crystal  symmetry  case  theory  remark  result
Si–N bond cleavage by F⁻ in the silicon nitride cluster model SiF3-N(SiH3)2 in aqueous solution  -  no further explicit waters, etchant at 1 mol/L, associative path  DLPNO-CCSD(T)/CBS//B3LYP-D4 plus ωB97M-V/SMD solvation  this method missed its lab check; rough, as its top isn't a saddle; with so few waters the barrier may be far off; ωB97M-V's Si-N barriers are far below those from measured etch rates  Gibbs energy barrier at 25 °C (largest rise from the reactants or any minimum reached first) 156.0 kJ/mol; log10 of the Eyring rate per bond in s⁻¹ (25 °C, 1 mol/L of etchant) -14.5
non-crystalline In–Ga–Zn oxide with [In]:[Ga]:[Zn] = 2:1:3  -  Zn atom (bonded to 4 O at 1.97 to 2.02 Å), defect-free, quenched sample 5  LAK on r2SCAN geometries  such values missed their lab check; a learned potential made the glass; the sign means little, as η is near 1  quadrupole coupling C_Q of ⁶⁷Zn 12.1 MHz
Al atom replacing Si at the coincident-lattice interface between tetragonal MoSi2(110) and the Si-terminated (111) face of 3C-SiC  -  one solute atom per 0.71 nm², matched at 4:9 surface cells, rotated by 0.1°, SiC strained by -2% and -2.3%  r2SCAN meta-GGA  not checked against measurements; an idealized interface, with no sites tried inside the SiC  segregation energy from a substitutional site in bulk MoSi2 (negative if bound) (most stable site) -0.02 eV
W2C  #162  substitutional calcium on the tungsten site  r2SCAN meta-GGA  -  Bader charge of Ca 1.19 e; magnetic moment of Ca 0 μB; relaxation volume 6.8 Å³; shortest Ca-C distance 2.23 Å
gas-phase silylation NbH3Cp2 + Si2H6 → NbH2(SiH3)Cp2 + SiH4  -  -  PW6B95-D3(BJ)//ωB97X-D3(BJ)  not checked against measurements  reaction enthalpy at 298 K -52.4 kJ/mol
SiH2Cl2 on Si-terminated TaSi2(10-12) with 6.5 I atoms per nm² preadsorbed  -  1.53 nm² cell  rev-vdW-DF2  this method missed its lab check on clean surfaces; the surface itself rearranges; an adsorbed state may be short-lived; it may split as it lands; the search may have missed a lower arrangement of the layer; it binds differently on the clean surface  change in adsorption energy from the clean surface (positive if weaker) 0.53 eV
otherwise clean AlN(10-10)  -  reaction GaCl2* + H* → GaCl* + HCl(g) (elimination from an adsorbed fragment; the group's Cl leaves with the other site's H) at two bonded surface atoms (Al-H and N-GaCl2), 1.23 nm² cell  RPBE//r2SCAN+rVV10  not checked against measurements; the surface rearranged as it relaxed  reaction energy (to the separated products) 0.56 eV
F⁻-induced Si–Si bond scission in the silicon model cluster Si(SiH3)F2–SiH3 in water  -  2 further explicit waters, etchant at 1 mol/L, associative path  LC-ωPBE-D3(BJ)/SMD//B3LYP-D4  this method missed its lab check  Gibbs energy of the reactant complex relative to the separated reactants (25 °C) 22.4 kJ/mol; Gibbs energy of the first transition state relative to the separated reactants (Si-F forms, 25 °C) 30.1 kJ/mol; Gibbs energy of the first intermediate relative to the separated reactants (adduct, 25 °C) -19.8 kJ/mol; Gibbs energy of the second transition state relative to the separated reactants (Si-O forms and Si-Si breaks, 25 °C) 57.7 kJ/mol; Gibbs energy of the second intermediate relative to the separated reactants (with the bond broken and a new group on the center, 25 °C) 50.0 kJ/mol; Gibbs energy of the third transition state relative to the separated reactants (2 H transfers, 25 °C) 44.5 kJ/mol
V_As–2H complex near the Al2O3/As-terminated In0.5Ga0.5As(001) interface  -  1.1 Å into the In0.5Ga0.5As from interface 1, the upper As-terminated (001) face of In0.5Ga0.5As against Al2O3  HSE06 hybrid DFT  one site in one model; one charge is only metastable; the passivant doesn't stay bonded at the defect; its depth differs with its charge; this method missed its lab check  transition level above valence band of In0.5Ga0.5As (+5/+3) -0.42 eV; transition level above valence band of In0.5Ga0.5As (+4/+3) -1.04 eV; transition level above valence band of In0.5Ga0.5As (+3/+1) -0.42 eV; transition level above valence band of In0.5Ga0.5As (+2/+1) -1.24 eV
Ge4SeS3  P-1  Sr on Ge's site, an ordered alloy, on the 2i site with 3 S neighbours at a mean 2.44 Å  r2SCAN+rVV10  -  distance from the Sr atom to its nearest neighbour, S (charge 0) 2.92 Å; displacement of the Sr atom from the lattice site (charge 0) 0.51 Å
cristobalite-like GeSe2  #122  substitutional potassium on the germanium site  HSE06 hybrid DFT  this charge state isn't settled  distance from the K atom to its nearest neighbour, Se (charge +3) 3.14 Å; displacement of the K atom from the lattice site (charge +3) 2.29 Å; distance from the K atom to its nearest neighbour, Se (charge +2) 3.09 Å; displacement of the K atom from the lattice site (charge +2) 2.29 Å; distance from the K atom to its nearest neighbour, Se (charge +1) 3.09 Å; displacement of the K atom from the lattice site (charge +1) 2.57 Å
h-BN  -  substitutional aluminum on the boron site, net spin 1 μB at charge -1 and 0 μB at charge -2  r2SCAN + one-dimensional multiphonon theory with HSE06 coupling  one charge is never the lowest (negative U); the repulsion is overstated; such values missed their lab check badly, and real capture can be far faster  direct multiphonon capture cross-section at 300 K (electron capture at charge -1) 1.4e-21 cm²
GaSb  #216  primary knock-on gallium atom, bonded to 4 Sb, 144-atom cell at 0 K, kicked about 3° off [-1-1-1], 68° from pointing at a bonded neighbour, on a line that passes 2.3 Å from the Sb atom 4.5 Å ahead, one trajectory after a recoil of 6.31 eV  r2SCAN molecular dynamics  -  distance of the struck atom from its site (at 58.81 fs) 2.11 Å; distance of the struck atom from its site (at 88.66 fs) 2.88 Å; distance of the struck atom from its site (at 132.8 fs) 3.61 Å; distance of the struck atom from its site (at 192.8 fs) 4.03 Å; distance of the struck atom from its site (at 290.3 fs) 4.29 Å; distance of the struck atom from its site (at 440.3 fs) 5.06 Å
non-crystalline In–Ga–Zn oxide with [In]:[Ga]:[Zn] = 2:1:2  -  Ga atom (bonded to 5 O; 3.66 Å from the defect) at an O vacancy (charge +2; the missing O was bonded to 2 In and 1 Zn; nearest metals In at 2.3 Å, Zn at 2.6 Å, Zn at 2.8 Å, In at 2.9 Å and Zn at 3.2 Å)  HSE06 on r2SCAN geometries  such values missed their lab check; a learned potential made the glass  quadrupole coupling C_Q of ⁷¹Ga -23.5 MHz
α-cristobalite SiO2(101) with 4.9 single silanols per nm²  -  band of the Si-O stretch of OH bonded to Si (2 modes per cell) at the reacting site before the step Hf-O-H* + SiH(NMe2)3 → Hf-O-SiH(NMe2)2* + HNMe2 (earlier: HfCl4 binds at O-H and loses Cl as HCl, then H2O replaces the grafted group's Cl with OH, releasing HCl (three times)), 1.6 nm² cell  r2SCAN+rVV10  not checked against measurements  infrared intensity (per cell, field normal to the surface) 110 km/mol
RuAl  #221  C-H interstitial pair, CsCl type structure, 108-site supercell, 1.99 Å apart, sharing 3 host neighbours, C beside 2 Al and 4 Ru, H beside 2 Al and 2 Ru  PBEsol on rescaled r2SCAN geometries  not checked against measurements  binding energy (positive if they attract) -0.654 eV
alpha-Al2O3  -  hydrogen interstitial complexed with substitutional silicon on the aluminum site, net spin 0 μB at charge +2 and 1 μB at charge +1  HSE06 + one-dimensional multiphonon theory  it has rearranged away from the named sites; one charge is never the lowest (negative U); the pair isn't bound at some charges; one vibration describes it poorly; from an extrapolated curve; other routes probably dominate; such values missed their lab check badly, and real capture can be far faster  direct multiphonon capture cross-section at 300 K (electron capture at charge +2) 3.9e-17 cm²; direct multiphonon capture cross-section at 150 K (electron capture at charge +2) 6.8e-17 cm²; direct multiphonon capture cross-section at 450 K (electron capture at charge +2) 4.6e-17 cm²; direct multiphonon capture coefficient at 300 K (electron capture at charge +2) 7.3e-10 cm³/s; activation energy of the capture cross-section near 300 K (electron capture at charge +2) -0.01 eV
ordered Hf0.5Zr0.5O2  #7  substitutional nitrogen on the oxygen site complexed with substitutional aluminum on the zirconium site, polar orthorhombic phase, Hf and Zr in alternate (001) planes, charge +1, spin 1/2, on the O site with 1 Hf and 2 Zr at a mean 2.11 Å, about C1 symmetry, nucleus: N with 1 O at 1.41 Å, 1 Al at 1.93 Å and 1 Hf at 2.34 Å, part of the defect and with the most spin  PBEsol on HSE06 geometries  -  isotropic ¹⁴N hyperfine coupling a 21.9 MHz; axial ¹⁴N hyperfine coupling b (A∥ = a + 2b) 38.3 MHz; quadrupole coupling eQVzz/h of ¹⁴N -6.21 MHz; net spin on the atom (in its Voronoi cell) 0.749 electrons
Ru2Al3  I4/mmm  dissolved K, rich limits set by the pure elements or spontaneous vacancies, ignoring other compounds  RPBE on r2SCAN geometries  the same calculation in r2SCAN missed its lab check; this route is in doubt  equilibrium activation energy of diffusion by Al vacancies, from its most stable site (Ru-rich) 2.65 eV; equilibrium activation energy of diffusion by Al vacancies, from its most stable site (Al-rich) 5.49 eV
Pd2Si  #189  vacancy-mediated platinum diffusion, on Pd's site, paired with a vacancy of Pd, rich limits set by the pure elements or spontaneous vacancies, ignoring other compounds  RPBE on r2SCAN geometries  the same calculation in r2SCAN missed its lab check; diffusion in real samples may be far faster  activation energy of diffusion with equilibrium vacancies (Pd-rich) 2.32 eV; activation energy of diffusion with equilibrium vacancies (Si-rich) 1.33 eV
Ge(100)-(2×1), with one H on each dimer atom  -  band of the Ge-N stretch of N bonded to two C and Ge (mixed with the skeletal bend at N bonded to two C and Ge; the higher in wavenumber of 2 such; one mode per cell) at the reacting site after the step Ge-H* + Hf(NEtMe)4 → Ge-NEtMe* + HfH(NEtMe)3, 1.3 nm² cell  rev-vdW-DF2  the product may have lower forms  harmonic wavenumber 591 cm-1
TiN(100) (clean surface)  -  surface Ti atom (bonded to 5 N, and to N of the adsorbate; 0.1 Å below the adsorbate-free surface's top heavy atom) beside intact adsorbed HNEtMe, coverage 0.86 per nm²  RPBE ΔSCF on r2SCAN+rVV10 geometries  its lab check passed, but had no case like this  core-level Ti 2p3/2 binding-energy shift (relative to the substrate's own line) 0.13 eV
Pt2Si  #139  unsupported nanowire of diameter 0.45 nm with its axis along [001], made, 6 atoms per repeat, as Pt4Si2, 300 K, current along the wire  RPBE on rescaled r2SCAN geometries  not checked against measurements; partly reconstructed from the ideal cut  ballistic conductance (Fermi level shifted by -0.2 eV) 0.999 G₀; ballistic conductance (Fermi level shifted by -0.1 eV) 0.973 G₀; ballistic conductance (Fermi level shifted by +0.1 eV) 2.79 G₀; ballistic conductance (Fermi level shifted by +0.2 eV) 3.97 G₀
adsorbed CH2CHNCH on Al-terminated NiAl(100)  -  -  rev-vdW-DF2  -  net Bader charge on the adsorbate -2.17 e; work function change on adsorption (one adsorbate per 1.0 nm²) -0.21 eV; highest harmonic wavenumber of the adsorbate 3120 cm-1
loss of H⁺ and H2O from [Hf(H3SiO4)(OH)(H2O)5]²⁺ to give [Hf(H3SiO4)(OH)2(H2O)3]⁺ in aqueous solution  -  ligand, in any protonation state: silicate  PBE0-D3(BJ)/SMD//B3LYP-D4 with 12 explicit outer waters  the same calculation in ωB97M-V/SMD missed its lab check; the method's mean absolute error on like measurements is 2.2 log units  pKa at 25 °C -2.7
bixbyite In2O3  Ia-3  Zn on In's site next to interstitial H, in its lowest form at each charge  DD-r2SCAN  not checked against measurements  lowest principal value of the elastic dipole (positive if it expands the crystal) (charge 0) -4.5 eV; middle principal value of the elastic dipole (positive if it expands the crystal) (charge 0) -2.2 eV; highest principal value of the elastic dipole (positive if it expands the crystal) (charge 0) 1.2 eV
monoclinic ZrO2  -  substitutional tantalum on the zirconium site complexed with substitutional strontium on the zirconium site, charge 0, spin 1/2, about C1 symmetry, nucleus: Sr with 7 O at 2.33 to 2.47 Å, part of the defect, 2.38 Å from the atom with the most spin  PBEsol on HSE06 geometries  this charge is never the stable one  net spin on the atom (in its Voronoi cell) 0.018 electrons
monoclinic HfO2  #14  substitutional silicon on the hafnium site complexed with substitutional silicon on the hafnium site, charge -1, spin 1/2, about C1 symmetry, nucleus: Si with 4 O at 1.66 to 1.72 Å, part of the defect, 3.97 Å from the atom with the most spin  HSE06 hybrid DFT  this charge is never the stable one; the isotropic part lacks core polarization  isotropic ²⁹Si hyperfine coupling a -4.54 MHz; axial ²⁹Si hyperfine coupling b (A∥ = a + 2b) 0.27 MHz
amorphous In-Ga-Zn oxide (In:Ga:Zn = 1:4:1)  -  In atom (bonded to 6 O at 2.03 to 2.41 Å), defect-free, quenched sample 4  r2SCAN with semicore states  such values missed their lab check, which had only other elements; a learned potential made the glass  quadrupole coupling C_Q of ¹¹⁵In -277 MHz
Si(001) with a SiO2 interlayer under HfO2 (model 2)  -  O atom (bonded to 2 Si at 1.63 to 1.64 Å with an angle of 149°; 2.0 Å from the defect's centre; at the Si/SiO2 interface at the channel's upper face) at a Si dangling bond (backed by two Si and one O) with added F (charge 0; 0.1 Å into the amorphous SiO2 from the Si/SiO2 interface at the channel's upper face) in a stack  PBEsol ΔSCF on HSE06 geometries  atoms' shifts narrowly missed their lab check; one small model of the interface  core-level O 1s binding-energy shift (relative to the mean line inside the amorphous SiO2 on the channel's upper face without the defect) -0.99 eV; initial-state part of the O 1s shift (relative to the mean line inside the amorphous SiO2 on the channel's upper face without the defect) -0.01 eV; final-state (screening) part of the O 1s shift (relative to the mean line inside the amorphous SiO2 on the channel's upper face without the defect) -0.98 eV
alpha-quartz GeO2  -  substitutional silicon on the germanium site complexed with substitutional fluorine on the oxygen site, charge 0, spin 1/2, about C1 symmetry, nucleus: O with 1 Si at 1.62 Å and 1 Ge at 1.75 Å, 3.49 Å from the atom with the most spin  HSE06 hybrid DFT  this charge is never the stable one  principal ¹⁷O hyperfine value (smallest in size) -6.79 MHz; principal ¹⁷O hyperfine value (middle in size) -6.82 MHz; principal ¹⁷O hyperfine value (largest in size) -8.56 MHz; core-polarization part of the isotropic ¹⁷O hyperfine coupling 0.13 MHz
aqueous InCl2(H2O)-OIn(OH)2(H2O) + H3PO4 reaction (In–O cleavage, In2O3 cluster model)  -  3 further explicit waters, etchant at 1 mol/L, a path on which the metal first binds the new group  r2SCAN-D4/SMD//B3LYP-D4  this method missed its lab check; the change with temperature is unreliable; the metal has fewer neighbors than in many solids, so may react far more easily than its film; the metal may hold too few waters; ωB97M-V's barriers on metals are below measured ones; forms with a further bridge, which can be much lower, were left out  log10 of the Eyring rate per bond in s⁻¹ (80 °C, 1 mol/L of etchant) 8.0; log10 of the Eyring rate per bond in s⁻¹ (160 °C, 1 mol/L of etchant) 8.8